Crystal & Functional & Remark & Result \\
\hline
Sb35Se35As20Ge10 glass & r²SCAN with HSE06's shift & a learned potential made the glass; this method failed a lab check: Tauc gap, between like materials & theoretical optical band gap (Tauc) 0.741 eV \\
SnO2-In2O3 glass (29 mol% In2O3, balance SnO2) & r²SCAN with HSE06's shift & a learned potential made the glass & n(633 nm) 2.110 \\
amorphous As5Se95 & r²SCAN with HSE06's shift & a learned potential made the glass; this method failed a lab check: Tauc gap, between like materials & theoretical optical band gap (Tauc) 1.59 eV \\
Si0.435Al0.405Y0.16O1.15N0.38 glass & a learned potential & - & density 3.214 g/cc; number density n 80.11 atoms/nm³; mean cationic coordination number 4.508 \\
amorphous Ge5Se95 & r²SCAN+rVV10 & a learned potential made the glass & density 4.189 g/cc; Young's modulus 11.6 GPa; mean coordination number (MCN) 2.10; energy of formation ΔE_f 0.0504 eV atom⁻¹ \\
Ta2O5-SrO glass (molar ratio 40.8:59.2) & DFT-r2SCAN & a learned potential made the glass & ε(0) 15.3 \\
TiO2-Nb2O5-Bi2O3 glass (molar ratio 70.1:16.9:13) & r²SCAN with HSE06's shift & a learned potential made the glass & theoretical optical band gap (Tauc) 3.89 eV; n(633 nm) 2.373 \\
Si0.5Al0.43B0.07O1.45N0.2 glass & DFT-r2SCAN & a learned potential made the glass & ε(0) 5.77 \\
amorphous Sb45Si20Te30Se5 & r²SCAN with HSE06's shift & a learned potential made the glass; this method failed a lab check: Tauc gap, between like materials & theoretical optical band gap (Tauc) 0.440 eV \\
ZnO-GeO2-SiO2 glass (molar ratio 50:30:20) & r²SCAN with HSE06's shift & a learned potential made the glass & n(633 nm) 1.760 \\
Si0.78B0.22O0.42N0.98 glass & DFT-r2SCAN & a learned potential made the glass & ε(0) 7.04 \\
amorphous Ge20Se50Te30 & r²SCAN with HSE06's shift & a learned potential made the glass & n(1550 nm) 3.016 \\
amorphous Ni43Co30B17Fe10 & DFT-r2SCAN & a learned potential made the glass & density 8.296 g/cc; mean coordination number (MCN) 11.9; bond length averaged over all bonds 2.408 Å; energy of formation ΔE_f 0.0112 eV atom⁻¹ \\
amorphous Si52N27C11H10 at 2.604 g/cm³ & DFT-r2SCAN & a learned potential made the glass & ε(0) 12.5 \\
Zr0.85La0.15O1.17N0.5 glass & DFT-r2SCAN & a learned potential made the glass & ε(0) 25.9 \\
SiO2-K2O-P2O5 glass (molar ratio 70.1:19.5:10.4) & r²SCAN with HSE06's shift & a learned potential made the glass & theoretical optical band gap (Tauc) 6.49 eV; n(633 nm) 1.475 \\